First-principles data

wurtzite GaN with In on 16.7% of the cation sites, stress-free, one quasi-random Ga40In8N48 cell, single domain
functional: r2SCAN+rVV10
remark: not checked against measurements
e33: 0.89 C/m²
e31: -0.48 C/m²
e15: -0.34 C/m²
effective thin-film piezoelectric coefficient e31,f: -0.73 C/m²

Al,F-codoped polar orthorhombic Hf0.5Zr0.5O2 (Pca2₁) with Al on 12.5% of cation sites and F on 6.25% of anion sites, zero external stress, one Hf14Zr14Al4O60F4 SQS supercell, one domain, index 1 for the long axis and 3 for the polar axis, pointing along P relative to fluorite
functional: HSE
remark: not checked against measurements; a more distorted form of the stress-free polar phase is lower
e33: -2.22 C/m²
e31: -3.56 C/m²
e32: -1.89 C/m²
e15: -0.71 C/m²
e24: 0.44 C/m²

polar orthorhombic (Pca21) HfO2 with Yb on 18.8% of the cation sites and compensating vacancies on 4.69% of the O sites, stress-free, one quasi-random Hf26Yb6O61 cell, single domain, axis 1 the long one and 3 along the polarization as counted from fluorite
functional: HSE
remark: not checked against measurements; the polar phase is strongly distorted; a more distorted form of the stress-free polar phase is lower
e33: 0.20 C/m²
e31: 0.59 C/m²
e32: -0.12 C/m²
e15: 0.31 C/m²
e24: 0.71 C/m²

polar Pca2₁ ZrO2 containing Gd on 12.5% of cation sites together with compensating O-site vacancies on 3.12% of O sites, ε_biax = +2%, (111) film, one Zr28Gd4O62 SQS, monodomain, axes: 1 long, 3 along P (P = 0 in fluorite)
functional: r2SCAN+rVV10
remark: not checked against measurements; the polar phase is strongly distorted; a more distorted form of the stress-free polar phase is lower; functionals disagree widely
e33: -0.32 C/m²

B-doped wurtzite AlN with B on 16.7% of cation sites, (0001) growth plane, -3% biaxial strain, one quasi-random Al40B8N48 simulation cell, free of domain walls
functional: r2SCAN+rVV10
remark: not checked against measurements; linear only in small strains; functionals disagree widely
e33: -0.43 C/m²

wurtzite AlN with Mg on 16.7% of the cation sites and Si on 16.7% of the cation sites, (0001) film at +3% biaxial strain, one quasi-random Al32Mg8Si8N48 cell, single domain
functional: GGA-PBEsol
remark: not checked against measurements
e33: 2.20 C/m²
e31: -0.45 C/m²
e15: -0.13 C/m²
effective thin-film piezoelectric coefficient e31,f: -1.39 C/m²

wz-AlN:Mg,W with 25% Mg and 8.33% W as percentages of all cation sites, fully relaxed, single Al32Mg12W4N48 SQS, single domain
functional: LDA
remark: not checked against measurements; the gap is narrow, which makes responses unsure
e33: 2.07 C/m²
e31: -0.59 C/m²
e15: -0.33 C/m²
effective thin-film piezoelectric coefficient e31,f: -1.57 C/m²

polar Pca2₁ ZrO2 containing Sc on 6.25% of cation sites together with compensating O-site vacancies on 1.56% of O sites, ε_biax = -3%, (001) film, one Zr30Sc2O63 SQS, monodomain, axes: 1 long, 3 along P (P = 0 in fluorite)
functional: r2SCAN+rVV10
remark: not checked against measurements; functionals disagree widely
e33: -0.36 C/m²

Dy-doped wurtzite AlN with Dy on 16.7% of cation sites, fully relaxed, single Al40Dy8N48 SQS, single domain
functional: LDA
remark: not checked against measurements
e33: 1.88 C/m²
e31: -0.77 C/m²
e15: -0.41 C/m²
effective thin-film piezoelectric coefficient e31,f: -1.59 C/m²

wz-AlN:Zn,V with 8.33% Zn and 4.17% V as percentages of all cation sites, fully relaxed, single Al42Zn4V2N48 SQS, single domain
functional: LDA
remark: not checked against measurements
e33: 1.57 C/m²
e31: -0.62 C/m²
e15: -0.33 C/m²
effective thin-film piezoelectric coefficient e31,f: -1.14 C/m²

Sc-doped wurtzite GaN with Sc on 8.33% of cation sites, (0001) growth plane, -2% biaxial strain, one quasi-random Ga44Sc4N48 simulation cell, free of domain walls
functional: r²SCAN
remark: not checked against measurements
e33: 0.60 C/m²
e31: -0.60 C/m²
e15: -0.39 C/m²
effective thin-film piezoelectric coefficient e31,f: -0.77 C/m²

wurtzite Al0.75Sc0.25N with compensating vacancies on 2.08% of the cation sites and compensating vacancies on 2.08% of the N sites, stress-free, one quasi-random Al35Sc12N47 cell, single domain
functional: r2SCAN+rVV10
e33: 2.47 C/m²
e31: -0.63 C/m²
e15: -0.22 C/m²
effective thin-film piezoelectric coefficient e31,f: -2.02 C/m²

wz-AlN:Mg,Ge with 16.7% Mg and 16.7% Ge as percentages of all cation sites, fully relaxed, single Al32Mg8Ge8N48 SQS, single domain
functional: HSE
remark: not checked against measurements
e33: 1.34 C/m²
e31: -0.56 C/m²
e15: -0.33 C/m²
effective thin-film piezoelectric coefficient e31,f: -0.95 C/m²

polar Pca2₁ phase of Hf0.5Zr0.5O2 with 6.25 cat.% La and 6.25 cat.% Ta, ε_biax = 0%, (001) film, one Hf14Zr14La2Ta2O64 SQS, monodomain, axes: 1 long, 3 along P (P = 0 in fluorite)
functional: r2SCAN+rVV10
remark: not checked against measurements
e33: -1.69 C/m²
e31: -1.89 C/m²
e32: -1.62 C/m²
e15: -0.27 C/m²
e24: 0.72 C/m²

polar Pca2₁ Hf0.5Zr0.5O2 containing Tm on 18.8% of cation sites together with compensating O-site vacancies on 4.69% of O sites, zero external stress, one Hf13Zr13Tm6O61 SQS supercell, one domain, index 1 for the long axis and 3 for the polar axis, pointing along P relative to fluorite
functional: HSE
remark: not checked against measurements; the polar phase is strongly distorted
e33: -0.29 C/m²
e31: -0.06 C/m²
e32: -0.58 C/m²
e15: 0.18 C/m²
e24: 0.70 C/m²

wz-Al0.67Sc0.33N:Mg,Ti with 4.17% Mg and 4.17% Ti as percentages of all cation sites, fully relaxed, single Al28Sc16Ti2Mg2N48 SQS, single domain
functional: r²SCAN
remark: not checked against measurements
e33: 2.58 C/m²
e31: -0.68 C/m²
e15: -0.21 C/m²
effective thin-film piezoelectric coefficient e31,f: -2.43 C/m²